Compound; Functional; Result
Br|Si3|CH3 at −2.5% strain with 9×10¹² electrons per cm²; our DFT code (LDA, rigid bands); "Stark shift of the gap 21 meV; gate voltage 0.624 V; capacitance-equivalent thickness 1.48 nm"
H-passivated Ge1Si1 with Br on the opposite surface at −1% strain and 1.25×10¹³ electrons/cm²; VASP (PBE, rigid bands); "Stark shift of the gap 44 meV; capacitance-equivalent thickness 1.66 nm"
CN|Ge1Si1|H at +1% strain with 25×10¹² electrons per cm²; Quantum ESPRESSO (PBE, charged gate); Stark shift of the gap 42 meV
CN|Ge2|CN at +3% strain with 14.5×10¹² holes per cm²; our DFT code (LDA, charged gate); Stark shift of the gap -10 meV